When TiZr₂CN₂ (space group P3m1) is calculated with PET-OMAD-S (machine-learned potential), the elastic stiffness c44 is 182.5 GPa, the Hill-averaged Poisson ratio is 0.231, the polycrystalline longitudinal sound velocity is 8.152 km/s, the transverse acoustic velocity vT in polycrystalline form is 4.821 km/s and the θD^el is 709.8 K.